{"formula": "PtAu3", "sg": "R-3m", "xc": "PET-OMAD-S (machine-learned potential)", "atomic volume [Å^3/atom]": 16}
{"formula": "α-plumbous oxide", "sg": "P4/nmm", "experimental value": "band gap 1.9 eV (tetragonal, indirect)", "xc": "HLE17", "calculated band-gap energy [eV]": 2.0}
{"formula": "BaSrCd2Sb4", "sg": "P4mm", "case": "3/3 superlattice", "xc": "SG4", "heat of formation [eV/atom]": -0.6}
{"formula": "Y3ZrRh4", "sg": "P4/mmm", "xc": "r2SCAN", "average DOS within approximately ±0.4 eV of the Fermi level [states/eV per atom]": 0.517}
{"formula": "Sc2Os3Co", "sg": "R-3m", "xc": "BEEF-vdW", "average DOS within approximately ±0.4 eV of the Fermi level [states/eV per atom]": 0.910, "spin polarization around the Fermi energy [%]": -23.01, "maximum local spin moment [Bohr magnetons]": 0.806}
{"formula": "hexagonal close-packed aluminium", "experimental value": "Al (Fm-3m): shear modulus 27 GPa (99.5% pure), Young's modulus 70.3 GPa (293 K)", "xc": "EAM (force field)", "G_VRH [GPa]": 24.48, "VRH Young's modulus [GPa]": 66.75, "single-crystal elastic constant C11 [GPa]": 129.2, "single-crystal elastic constant C12 [GPa]": 70.38, "single-crystal elastic constant C13 [GPa]": 53.00, "single-crystal elastic constant C33 [GPa]": 123.6}
{"formula": "PbAt2", "case": "sheet, two layers, turned 180°, At over a deeper At", "xc": "r2SCAN+rVV10", "VBM depth below vacuum [eV]": 6.0}
{"formula": "WC2", "sg": "R-3m", "xc": "PBEsol+SOC", "average DOS within approximately ±0.4 eV of the Fermi level [states/eV per atom]": 0.291}
{"formula": "Fe6ScAlN", "sg": "P4/mmm", "case": "2/2 superlattice", "xc": "PBEsol", "average DOS within approximately ±0.4 eV of the Fermi level [states/eV per atom]": 0.917, "spin polarization around the Fermi energy [%]": -39.18, "maximum local spin moment [Bohr magnetons]": 2.308}
{"formula": "B4SbAsP2", "sg": "Pm", "case": "1/1 superlattice", "xc": "GFN1-xTB (tight binding)", "B0 [GPa]": 147}
{"formula": "ZrIr2Sn", "sg": "Cmcm", "xc": "PBEsol", "heat of formation [eV/atom]": -0.6}
{"formula": "NiAs-type aluminium arsenide", "sg": "P6_3/mmc", "experimental value": "AlAs (F-43m): formation enthalpy -27.8 kcal/mol (298 K)", "xc": "HSE06", "heat of formation [eV/atom]": -0.3}
{"formula": "Ta3W3Au2", "sg": "R-3", "case": "2/2 superlattice", "xc": "PET-OMAD-S (machine-learned potential)", "heat of formation [eV/atom]": 0.1}
{"formula": "CuHg2BSe2S2", "sg": "P-4", "case": "2/2 superlattice", "xc": "PBEsol", "strong optical absorption onset E_onset at 10 μm⁻¹ [eV]": 1.358, "589 nm reflectivity [%]": 39.02, "index of refraction at 589 nm": 3.600, "extinction coefficient at 589 nm": 1.566, "index of refraction at 193 nm": 1.840, "extinction coefficient at 193 nm": 1.835}
{"formula": "BaSrAu3Al4As", "sg": "P-4m2", "case": "2/2 superlattice", "xc": "PBEsol", "average DOS within approximately ±0.4 eV of the Fermi level [states/eV per atom]": 0.479}
{"formula": "LaAuCuGaSn", "sg": "Pma2", "case": "2 + 2 superlattice", "xc": "PET-OMat-S (machine-learned potential)", "B0 [GPa]": 80}
{"formula": "BaCo3Pb2", "sg": "P6/mmm", "xc": "r2SCAN", "remark": "doubtful", "spin polarization around the Fermi energy [%]": -41.05, "maximum local spin moment [Bohr magnetons]": 1.405}
{"formula": "InSb2", "sg": "P6/mmm", "xc": "LDA", "atomic volume [Å^3/atom]": 27}
{"formula": "MgFePdPt", "sg": "Pmmm", "case": "2/2 superlattice", "xc": "PBEsol", "mean Pd–neighbor distance (12 nearest neighbors) [angstrom]": 2.742}
{"formula": "La2ZrTiSi2", "sg": "P-4m2", "xc": "r2SCAN", "average DOS within approximately ±0.4 eV of the Fermi level [states/eV per atom]": 1.107}
{"formula": "MoCo3Pt4", "sg": "I4/mmm", "xc": "PBEsol+DMFT", "largest paramagnetic-state d-shell local moment at long times [Bohr magnetons]": 1.490, "max. instantaneous d moment [Bohr magnetons]": 1.860, "quasiparticle mass enhancement": 3.233}
{"formula": "ZnCrN2", "sg": "P6_3mc", "xc": "WC", "atomic volume [Å^3/atom]": 9}
{"formula": "InBAl4P2Sb4", "sg": "Pmm2", "case": "2/2 superlattice", "xc": "r2SCAN", "heat of formation [eV/atom]": -0.1}
{"formula": "TaTiCo2", "sg": "Pmmm", "case": "3/3 superlattice", "xc": "MACE-MPA-0 (machine-learned potential)", "heat of formation [eV/atom]": -0.2}
{"formula": "Sc2GeS", "sg": "R-3m", "xc": "r2SCAN", "remark": "doubtful: it includes the strain energy of another functional's geometry", "heat of formation [eV/atom]": -1.5}
{"formula": "InAl2NAs2", "sg": "P3m1", "xc": "PBEsol", "atomic volume [Å^3/atom]": 20}
{"formula": "IrSn2", "sg": "Fm-3m", "xc": "rSCAN", "heat of formation [eV/atom]": -0.3}
{"formula": "SrZn2Bi2", "sg": "I4/mmm", "xc": "BLYP", "average DOS within approximately ±0.4 eV of the Fermi level [states/eV per atom]": 0.302}
{"formula": "AgAuC2O6", "sg": "R-3", "case": "1/1 superlattice", "xc": "PBEsol", "remark": "doubtful: the average over energy may be far from the value at the Fermi level itself, and can even change the other way", "average DOS within approximately ±0.4 eV of the Fermi level [states/eV per atom]": 0.495}
{"formula": "NbS2H", "sg": "R3m", "xc": "rev-vdW-DF2", "G_VRH [GPa]": 40.89, "VRH Young's modulus [GPa]": 101.3, "single-crystal elastic constant C11 [GPa]": 243.1, "single-crystal elastic constant C12 [GPa]": 75.17, "single-crystal elastic constant C13 [GPa]": 13.09, "single-crystal elastic constant C33 [GPa]": 56.11}
{"formula": "ZrCuGa", "sg": "P6_3/mmc", "xc": "OFR2", "heat of formation [eV/atom]": -0.5}
{"formula": "Cs6TeSe5", "sg": "P31m", "xc": "PET-OMat-S+D3(BJ) (machine-learned potential)", "atomic volume [Å^3/atom]": 45}